Relaxed structures from a DFT study of Sc on Ir's site at the 1/2⟨110⟩ 60° dislocation in Ir (Fm-3m)

They can include metastable forms and reference structures, such as a clean host or a free molecule. Learned potentials proposed many of the starting structures, and made any amorphous part.

The defect in the dipole's cell (Ir629Sc), relaxed in PBEsol with the first 429 atoms held:
630
Lattice="41.2196 0 -0.6772 1.2199 26.5685 0.7014 0 0 8.1259" pbc="T T T"
Ir 29.19 1.041 -0.292
Ir 24.336 1.26 -0.314
Ir 26.027 3.374 -0.24
Ir 27.737 5.492 -0.171
Ir 22.82 5.698 -0.175
Ir 24.94 7.872 -0.109
Ir 20.484 8.04 -0.073
Ir 26.536 10.019 -0.053
Ir 41.806 18.627 -0.056
Ir 16.011 7.983 0.024
Ir 21.998 10.23 -0.01
Ir 28.119 12.183 -0.007
Ir 23.564 12.403 0.025
Ir 29.71 14.351 0.036
Ir 17.475 10.246 0.074
Ir 19.005 12.484 0.07
Ir 25.146 14.57 0.064
Ir 15.953 14.682 0.139
Ir 20.551 14.695 0.09
Ir 31.289 16.51 0.081
Ir 26.728 16.74 0.107
Ir 22.118 16.889 0.12
Ir 37.31 18.581 0.092
Ir 32.864 18.65 0.14
Ir 12.946 10.178 0.213
Ir 14.444 12.432 0.158
Ir 11.351 14.57 0.23
Ir 28.342 18.902 0.157
Ir 23.715 19.074 0.159
Ir 35.217 20.875 0.216
Ir 30.177 21.048 0.21
Ir 25.382 21.24 0.206
Ir 11.497 7.925 0.259
Ir 9.859 12.287 0.304
Ir 40.238 20.882 0.269
Ir 36.831 23.016 0.337
Ir 31.897 23.159 0.285
Ir 27.056 23.379 0.269
Ir 28.732 25.497 0.338
Ir 23.893 25.694 0.313
Ir 8.376 9.992 0.387
Ir 6.76 14.384 0.36
Ir 3.665 16.476 0.445
Ir 33.594 25.281 0.363
Ir 41.779 23.073 0.463
Ir 7.292 1.122 0.678
Ir 8.803 3.365 0.669
Ir 10.305 5.602 0.677
Ir 12.145 1.304 0.775
Ir 17.028 1.386 0.948
Ir 13.699 3.519 0.879
Ir 21.9 1.357 1.022
Ir 18.641 3.585 1.041
Ir 26.766 1.15 1.052
Ir 28.447 3.265 1.122
Ir 23.597 3.489 1.104
Ir 15.245 5.711 1.092
Ir 25.317 5.599 1.183
Ir 20.22 5.746 1.175
Ir 27.206 7.746 1.238
Ir 18.258 8.008 1.315
Ir 22.705 7.995 1.259
Ir 24.265 10.141 1.319
Ir 3.972 20.985 1.343
Ir 19.733 10.259 1.379
Ir 25.842 12.299 1.363
Ir 21.284 12.469 1.398
Ir 27.432 14.466 1.405
Ir 22.851 14.649 1.43
Ir 39.549 18.618 1.397
Ir 5.482 23.209 1.39
Ir 6.988 25.452 1.382
Ir 13.752 7.978 1.495
Ir 15.216 10.219 1.49
Ir 16.726 12.467 1.462
Ir 13.652 14.636 1.533
Ir 18.251 14.704 1.465
Ir 29.015 16.632 1.451
Ir 24.428 16.827 1.468
Ir 15.171 16.891 1.512
Ir 19.802 16.921 1.481
Ir 35.088 18.574 1.476
Ir 30.62 18.785 1.506
Ir 12.038 19.034 1.535
Ir 26.037 19 1.513
Ir 16.707 19.131 1.51
Ir 21.382 19.122 1.511
Ir 8.789 21.141 1.481
Ir 13.537 21.285 1.504
Ir 18.272 21.353 1.531
Ir 10.291 23.387 1.456
Ir 15.081 23.522 1.514
Ir 11.82 25.629 1.454
Ir 12.154 12.372 1.579
Ir 9.054 14.484 1.645
Ir 10.546 16.768 1.584
Ir 7.398 18.868 1.626
Ir 32.638 20.94 1.566
Ir 37.769 20.859 1.583
Ir 27.77 21.151 1.564
Ir 23.007 21.306 1.554
Ir 29.471 23.274 1.63
Ir 24.653 23.467 1.613
Ir 19.867 23.557 1.579
Ir 16.652 25.742 1.564
Ir 21.483 25.749 1.647
Ir 9.222 7.81 1.74
Ir 10.664 10.097 1.656
Ir 7.565 12.187 1.735
Ir 5.95 16.577 1.71
Ir 39.316 23.04 1.737
Ir 34.341 23.053 1.656
Ir 31.159 25.386 1.703
Ir 26.309 25.604 1.682
Ir 2.84 18.652 1.851
Ir 9.719 1.218 2.072
Ir 11.224 3.461 2.081
Ir 14.583 1.353 2.225
Ir 19.468 1.397 2.347
Ir 16.165 3.555 2.34
Ir 12.782 5.647 2.277
Ir 29.19 1.041 2.416
Ir 24.336 1.26 2.395
Ir 21.138 3.581 2.435
Ir 1.477 20.935 2.418
Ir 26.027 3.374 2.469
Ir 27.737 5.492 2.538
Ir 17.706 5.741 2.507
Ir 22.82 5.698 2.534
Ir 24.94 7.872 2.6
Ir 20.484 8.04 2.636
Ir 16.011 7.983 2.732
Ir 26.536 10.019 2.656
Ir 21.998 10.23 2.698
Ir 28.119 12.183 2.702
Ir 23.564 12.403 2.733
Ir 29.71 14.351 2.745
Ir 41.806 18.627 2.653
Ir 3.046 23.114 2.665
Ir 17.475 10.246 2.783
Ir 19.005 12.484 2.778
Ir 25.146 14.57 2.772
Ir 15.953 14.682 2.848
Ir 20.551 14.695 2.799
Ir 31.289 16.51 2.79
Ir 26.728 16.74 2.816
Ir 17.486 16.921 2.847
Ir 22.118 16.889 2.828
Ir 37.31 18.581 2.8
Ir 32.864 18.65 2.849
Ir 6.395 21.055 2.807
Ir 11.166 21.22 2.848
Ir 7.888 23.301 2.78
Ir 12.688 23.464 2.837
Ir 9.407 25.544 2.772
Ir 12.946 10.178 2.922
Ir 14.444 12.432 2.867
Ir 11.351 14.57 2.938
Ir 12.857 16.839 2.896
Ir 28.342 18.902 2.866
Ir 9.711 18.96 2.923
Ir 14.371 19.093 2.871
Ir 19.045 19.142 2.863
Ir 23.715 19.074 2.867
Ir 35.217 20.875 2.925
Ir 30.177 21.048 2.919
Ir 25.382 21.24 2.915
Ir 15.905 21.333 2.87
Ir 20.639 21.343 2.898
Ir 17.475 23.554 2.904
Ir 14.233 25.7 2.857
Ir 11.497 7.925 2.968
Ir 9.859 12.287 3.013
Ir 8.244 16.68 2.993
Ir 40.238 20.882 2.977
Ir 36.831 23.016 3.045
Ir 31.897 23.159 2.993
Ir 27.056 23.379 2.977
Ir 22.258 23.529 2.953
Ir 28.732 25.497 3.046
Ir 23.893 25.694 3.022
Ir 19.07 25.762 2.969
Ir 8.376 9.992 3.096
Ir 6.76 14.384 3.069
Ir 5.106 18.754 3.079
Ir 33.594 25.281 3.072
Ir 3.665 16.476 3.154
Ir 41.779 23.073 3.171
Ir 7.292 1.122 3.386
Ir 8.803 3.365 3.377
Ir 10.305 5.602 3.386
Ir 12.145 1.304 3.484
Ir 13.699 3.519 3.587
Ir 17.028 1.386 3.657
Ir 21.9 1.357 3.731
Ir 18.641 3.585 3.749
Ir 26.766 1.15 3.761
Ir 28.447 3.265 3.831
Ir 23.597 3.489 3.813
Ir 15.245 5.711 3.801
Ir 25.317 5.599 3.892
Ir 20.22 5.746 3.883
Ir 27.206 7.746 3.947
Ir 18.258 8.008 4.023
Ir 22.705 7.995 3.968
Ir 24.265 10.141 4.028
Ir 19.733 10.259 4.088
Ir 25.842 12.299 4.071
Ir 21.284 12.469 4.106
Ir 27.432 14.466 4.114
Ir 22.851 14.649 4.139
Ir 39.549 18.618 4.106
Ir 3.972 20.985 4.051
Ir 5.482 23.209 4.098
Ir 6.988 25.452 4.091
Ir 13.752 7.978 4.203
Ir 15.216 10.219 4.199
Ir 16.726 12.467 4.17
Ir 13.652 14.636 4.241
Ir 18.251 14.704 4.174
Ir 29.015 16.632 4.16
Ir 24.428 16.827 4.177
Ir 15.171 16.891 4.221
Ir 19.802 16.921 4.19
Ir 35.088 18.574 4.184
Ir 30.62 18.785 4.215
Ir 12.038 19.034 4.244
Ir 26.037 19 4.222
Ir 16.707 19.132 4.218
Ir 21.382 19.122 4.219
Ir 8.789 21.141 4.19
Ir 13.537 21.285 4.213
Ir 18.272 21.353 4.239
Ir 10.291 23.387 4.164
Ir 15.081 23.522 4.222
Ir 11.82 25.629 4.163
Ir 12.154 12.372 4.288
Ir 10.546 16.768 4.292
Ir 7.398 18.868 4.335
Ir 32.638 20.94 4.275
Ir 37.769 20.859 4.292
Ir 27.77 21.151 4.273
Ir 23.007 21.306 4.263
Ir 29.471 23.274 4.339
Ir 24.653 23.467 4.322
Ir 19.867 23.557 4.287
Ir 16.652 25.742 4.273
Ir 9.222 7.81 4.449
Ir 10.664 10.097 4.365
Ir 7.565 12.187 4.444
Ir 9.054 14.484 4.353
Ir 5.95 16.577 4.419
Ir 39.316 23.04 4.446
Ir 34.341 23.053 4.365
Ir 31.159 25.386 4.411
Ir 26.309 25.604 4.39
Ir 21.483 25.749 4.355
Ir 2.84 18.652 4.56
Ir 9.719 1.218 4.78
Ir 11.224 3.461 4.79
Ir 14.583 1.353 4.933
Ir 16.165 3.555 5.048
Ir 12.782 5.647 4.985
Ir 29.19 1.041 5.125
Ir 24.336 1.26 5.103
Ir 19.468 1.397 5.056
Ir 21.138 3.581 5.144
Ir 1.477 20.935 5.127
Ir 26.027 3.374 5.178
Ir 27.737 5.492 5.246
Ir 17.706 5.741 5.216
Ir 22.82 5.698 5.243
Ir 24.94 7.872 5.308
Ir 20.484 8.04 5.344
Ir 16.011 7.983 5.441
Ir 26.536 10.019 5.365
Ir 21.998 10.23 5.407
Ir 28.119 12.183 5.411
Ir 23.564 12.403 5.442
Ir 41.806 18.627 5.361
Ir 3.046 23.114 5.374
Ir 17.475 10.246 5.492
Ir 19.005 12.484 5.487
Ir 29.71 14.351 5.454
Ir 25.146 14.57 5.481
Ir 20.551 14.695 5.508
Ir 31.289 16.51 5.499
Ir 26.728 16.74 5.525
Ir 22.118 16.889 5.537
Ir 37.31 18.581 5.509
Ir 6.395 21.055 5.516
Ir 7.888 23.301 5.489
Ir 12.688 23.464 5.546
Ir 9.407 25.544 5.481
Ir 12.946 10.178 5.63
Ir 14.444 12.432 5.576
Ir 11.351 14.57 5.647
Ir 15.953 14.682 5.556
Ir 12.857 16.839 5.605
Ir 17.486 16.921 5.556
Ir 32.864 18.65 5.557
Ir 28.342 18.902 5.574
Ir 9.711 18.96 5.631
Ir 14.371 19.093 5.58
Ir 19.045 19.142 5.572
Ir 23.715 19.074 5.576
Ir 35.217 20.875 5.634
Ir 30.177 21.048 5.628
Ir 11.166 21.22 5.557
Ir 25.382 21.24 5.623
Ir 15.905 21.333 5.579
Ir 20.639 21.343 5.607
Ir 17.475 23.554 5.613
Ir 14.233 25.7 5.565
Ir 11.497 7.925 5.676
Ir 9.859 12.287 5.722
Ir 8.244 16.68 5.702
Ir 40.238 20.882 5.686
Ir 31.897 23.159 5.702
Ir 27.056 23.379 5.686
Ir 22.258 23.529 5.662
Ir 23.893 25.694 5.73
Ir 19.07 25.762 5.678
Ir 8.376 9.992 5.804
Ir 6.76 14.384 5.778
Ir 5.106 18.754 5.788
Ir 36.831 23.016 5.754
Ir 33.594 25.281 5.78
Ir 28.732 25.497 5.755
Ir 3.665 16.476 5.862
Ir 41.779 23.073 5.88
Ir 7.292 1.122 6.095
Ir 8.803 3.365 6.086
Ir 10.305 5.602 6.094
Ir 12.145 1.304 6.192
Ir 13.699 3.519 6.296
Ir 17.028 1.386 6.366
Ir 21.9 1.357 6.439
Ir 26.766 1.15 6.47
Ir 28.447 3.265 6.539
Ir 23.597 3.489 6.521
Ir 18.641 3.585 6.458
Ir 15.245 5.711 6.509
Ir 25.317 5.599 6.6
Ir 20.22 5.746 6.592
Ir 27.206 7.746 6.655
Ir 18.258 8.008 6.732
Ir 22.705 7.995 6.677
Ir 24.265 10.141 6.737
Ir 19.733 10.259 6.796
Ir 25.842 12.299 6.78
Ir 21.284 12.469 6.815
Ir 27.432 14.466 6.823
Ir 22.851 14.649 6.848
Ir 39.549 18.618 6.814
Ir 3.972 20.985 6.76
Ir 5.482 23.209 6.807
Ir 6.988 25.452 6.799
Ir 13.752 7.978 6.912
Ir 15.216 10.219 6.908
Ir 16.726 12.467 6.879
Ir 18.251 14.704 6.882
Ir 29.015 16.632 6.869
Ir 24.428 16.827 6.886
Ir 15.171 16.891 6.929
Ir 19.802 16.921 6.899
Ir 35.088 18.574 6.893
Ir 30.62 18.785 6.923
Ir 26.037 19 6.931
Ir 16.707 19.132 6.927
Ir 21.382 19.122 6.928
Ir 8.789 21.141 6.899
Ir 13.537 21.285 6.922
Ir 18.272 21.353 6.948
Ir 10.291 23.387 6.873
Ir 15.081 23.522 6.931
Ir 11.82 25.629 6.871
Ir 12.154 12.372 6.997
Ir 13.652 14.636 6.95
Ir 10.546 16.768 7.001
Ir 7.398 18.868 7.043
Ir 12.038 19.034 6.952
Ir 32.638 20.94 6.983
Ir 37.769 20.859 7.001
Ir 27.77 21.151 6.981
Ir 23.007 21.306 6.971
Ir 29.471 23.274 7.048
Ir 24.653 23.467 7.03
Ir 19.867 23.557 6.996
Ir 16.652 25.742 6.982
Ir 10.664 10.097 7.074
Ir 9.054 14.484 7.062
Ir 5.95 16.577 7.128
Ir 34.341 23.053 7.074
Ir 31.159 25.386 7.12
Ir 26.309 25.604 7.099
Ir 21.483 25.749 7.064
Ir 9.222 7.81 7.158
Ir 7.565 12.187 7.153
Ir 39.316 23.04 7.155
Ir 2.84 18.652 7.269
Ir 9.719 1.218 7.489
Ir 11.224 3.461 7.498
Ir 14.583 1.353 7.642
Ir 12.782 5.647 7.694
Ir 19.468 1.397 7.765
Ir 16.165 3.555 7.757
Ir 1.477 20.935 7.836
Ir 21.138 3.581 7.852
Ir 17.706 5.741 7.925
Ir 3.046 23.114 8.083
Ir 6.395 21.055 8.225
Ir 7.888 23.301 8.198
Ir 9.407 25.544 8.19
Ir 12.857 16.839 8.313
Ir 17.486 16.921 8.265
Ir 9.711 18.96 8.34
Ir 14.371 19.093 8.289
Ir 19.045 19.142 8.28
Ir 11.166 21.22 8.266
Ir 15.905 21.333 8.287
Ir 20.639 21.343 8.316
Ir 12.688 23.464 8.254
Ir 17.475 23.554 8.321
Ir 14.233 25.7 8.274
Ir 8.244 16.68 8.411
Ir 22.258 23.529 8.371
Ir 19.07 25.762 8.387
Ir 5.106 18.754 8.497
Ir 34.021 0.874 -0.262
Ir 38.848 0.855 -0.192
Ir 35.622 3.035 -0.196
Ir 30.853 3.169 -0.223
Ir 32.511 5.323 -0.164
Ir 40.43 3.064 -0.131
Ir 37.231 5.234 -0.143
Ir 34.144 7.499 -0.118
Sc 38.82 7.463 -0.113
Ir 29.5 7.64 -0.12
Ir 35.743 9.687 -0.086
Ir 40.377 9.72 -0.11
Ir 31.113 9.81 -0.072
Ir 37.291 11.905 -0.063
Ir 38.824 14.13 -0.053
Ir 40.341 16.379 -0.073
Ir 32.692 11.984 -0.032
Ir 34.265 14.157 0.004
Ir 35.823 16.355 0.029
Ir 5.271 12.091 0.448
Ir 38.461 25.212 0.425
Ir 2.277 7.55 0.544
Ir 6.924 7.705 0.469
Ir 3.773 9.811 0.504
Ir 2.171 14.209 0.518
Ir 2.463 0.949 0.604
Ir 3.998 3.19 0.607
Ir 0.751 5.308 0.563
Ir 5.507 5.436 0.586
Ir 0.682 11.974 0.553
Ir 36.432 0.842 1.12
Ir 31.606 0.941 1.074
Ir 33.246 3.096 1.145
Ir 38.035 3.046 1.187
Ir 39.621 5.243 1.233
Ir 34.878 5.274 1.2
Ir 30.13 5.397 1.186
Ir 36.464 7.469 1.245
Ir 41.177 7.498 1.239
Ir 31.812 7.557 1.233
Ir 33.421 9.736 1.276
Ir 38.045 9.701 1.266
Ir 28.817 9.905 1.289
Ir 34.992 11.923 1.308
Ir 39.59 11.914 1.266
Ir 30.4 12.074 1.334
Ir 36.544 14.129 1.334
Ir 41.103 14.164 1.257
Ir 38.083 16.355 1.339
Ir 2.131 25.276 1.272
Ir 31.986 14.24 1.375
Ir 33.557 16.404 1.414
Ir 36.025 25.217 1.742
Ir 6.08 9.895 1.807
Ir 4.467 14.289 1.794
Ir 40.906 25.24 1.843
Ir 0.051 0.879 1.903
Ir 1.601 3.119 1.933
Ir 3.13 5.363 1.928
Ir 4.609 7.619 1.87
Ir 1.463 9.747 1.895
Ir 2.976 12.012 1.862
Ir 1.387 16.413 1.887
Ir 4.876 1.031 1.996
Ir 6.4 3.274 1.99
Ir 7.893 5.522 1.959
Ir 34.019 0.873 2.447
Ir 38.846 0.85 2.516
Ir 35.644 3.057 2.513
Ir 30.852 3.168 2.485
Ir 32.505 5.319 2.545
Ir 40.44 3.046 2.587
Ir 37.255 5.264 2.559
Ir 34.124 7.501 2.601
Ir 38.822 7.469 2.583
Ir 29.501 7.641 2.591
Ir 35.735 9.693 2.627
Ir 40.361 9.69 2.591
Ir 31.111 9.811 2.635
Ir 40.341 16.38 2.635
Ir 37.284 11.925 2.657
Ir 32.691 11.985 2.675
Ir 38.826 14.136 2.656
Ir 34.264 14.16 2.712
Ir 35.823 16.353 2.739
Ir 4.558 25.355 2.693
Ir 38.461 25.212 3.134
Ir 6.922 7.704 3.179
Ir 3.777 9.815 3.211
Ir 5.272 12.092 3.157
Ir 2.172 14.212 3.226
Ir 2.466 0.947 3.312
Ir 3.998 3.189 3.314
Ir 0.76 5.302 3.275
Ir 5.509 5.435 3.294
Ir 2.297 7.549 3.261
Ir 0.67 11.951 3.26
Ir 36.431 0.846 3.827
Ir 31.608 0.942 3.783
Ir 33.251 3.097 3.851
Ir 38.036 3.051 3.895
Ir 34.882 5.276 3.908
Ir 39.615 5.264 3.937
Ir 30.126 5.397 3.894
Ir 36.485 7.471 3.947
Ir 41.158 7.495 3.944
Ir 31.82 7.558 3.943
Ir 33.417 9.743 3.985
Ir 38.05 9.681 3.968
Ir 28.818 9.906 3.998
Ir 34.985 11.926 4.018
Ir 39.59 11.91 3.974
Ir 30.4 12.074 4.043
Ir 36.545 14.121 4.043
Ir 41.104 14.16 3.964
Ir 38.083 16.358 4.048
Ir 2.132 25.276 3.982
Ir 31.985 14.24 4.084
Ir 33.556 16.404 4.123
Ir 6.082 9.895 4.515
Ir 4.466 14.287 4.503
Ir 36.026 25.218 4.451
Ir 0.047 0.889 4.613
Ir 1.609 3.117 4.643
Ir 3.136 5.357 4.637
Ir 4.601 7.618 4.581
Ir 1.459 9.745 4.604
Ir 2.972 12.011 4.569
Ir 1.386 16.411 4.596
Ir 40.909 25.238 4.552
Ir 4.876 1.031 4.705
Ir 6.4 3.273 4.699
Ir 7.893 5.521 4.668
Ir 38.845 0.85 5.225
Ir 34.019 0.873 5.154
Ir 35.644 3.058 5.225
Ir 30.852 3.169 5.194
Ir 40.439 3.046 5.277
Ir 32.504 5.32 5.254
Ir 37.255 5.264 5.284
Ir 34.124 7.5 5.291
Ir 38.822 7.468 5.315
Ir 29.501 7.64 5.296
Ir 35.736 9.692 5.329
Ir 40.36 9.691 5.315
Ir 31.111 9.811 5.346
Ir 37.286 11.925 5.348
Ir 40.342 16.38 5.343
Ir 32.691 11.984 5.387
Ir 38.825 14.138 5.365
Ir 34.264 14.159 5.422
Ir 35.823 16.353 5.444
Ir 4.56 25.356 5.402
Ir 38.461 25.212 5.842
Ir 6.922 7.704 5.884
Ir 3.777 9.815 5.921
Ir 5.271 12.092 5.865
Ir 2.172 14.212 5.933
Ir 2.466 0.947 6.022
Ir 3.998 3.189 6.025
Ir 0.76 5.302 5.977
Ir 5.509 5.435 6.004
Ir 2.297 7.55 5.951
Ir 0.67 11.951 5.972
Ir 36.431 0.842 6.534
Ir 31.606 0.941 6.491
Ir 38.034 3.046 6.604
Ir 33.246 3.095 6.558
Ir 39.621 5.242 6.638
Ir 34.878 5.274 6.617
Ir 30.129 5.397 6.603
Ir 41.178 7.497 6.647
Ir 36.464 7.467 6.651
Ir 31.812 7.558 6.654
Ir 33.421 9.736 6.694
Ir 38.046 9.7 6.674
Ir 28.817 9.905 6.707
Ir 34.992 11.924 6.726
Ir 39.59 11.914 6.683
Ir 41.104 14.165 6.671
Ir 2.13 25.276 6.687
Ir 30.4 12.073 6.752
Ir 36.544 14.13 6.754
Ir 31.986 14.239 6.793
Ir 33.557 16.404 6.831
Ir 38.083 16.355 6.757
Ir 6.08 9.895 7.224
Ir 4.467 14.289 7.212
Ir 36.025 25.217 7.16
Ir 0.052 0.88 7.323
Ir 3.13 5.363 7.345
Ir 4.61 7.619 7.29
Ir 1.463 9.747 7.313
Ir 2.975 12.012 7.276
Ir 1.386 16.412 7.304
Ir 40.906 25.24 7.26
Ir 4.876 1.031 7.414
Ir 1.601 3.119 7.351
Ir 6.399 3.274 7.407
Ir 7.893 5.521 7.376
Ir 4.559 25.355 8.111
